First-principles data

3C-SiC (space group F4̄3m), Nᵢ defect, 3C polytype, charge 0, spin 1/2, about C2v symmetry, nucleus: Si with 4 C at 1.79 to 1.90 Å, 1.79 Å from the atom with the most spin, mean of 2 alike | DD-PBE0 on HSE06 geometries | net spin within the atom's Voronoi cell: 0.011 electrons
amorphous indium gallium zinc oxide with an atomic ratio of In:Ga:Zn = 1:3:6, O atom (bonded to 2 In, 1 Ga and 1 Zn; 3.32 Å from the defect) at an O vacancy holding one H (charge +1; as H on metal; the missing O was bonded to 1 In, 1 Ga and 1 Zn; nearest metals Ga at 2.0 Å, Zn at 2.3 Å, In at 2.7 Å, Zn at 3.3 Å and Zn at 3.5 Å) | LAK on r2SCAN geometries (remark: such values missed their lab check; a learned potential made the glass; includes a lasting rearrangement of the glass) | electric quadrupole coupling constant C_Q of the O-17 nucleus: 4.00 MHz